DFT results

A (101̄0)-oriented surface of trigonal Co₈FeNi₃ (P3̄1m, No. 162) (7.4 Å thick) was studied in HSE06, where its largest spin moment on one atom equals 3.189 μB.

monoclinic Pt₃S₄Se₄V (Pm, No. 6) was studied in r²SCAN+D3(BJ), where its largest spin moment on one atom equals 1.258 μB.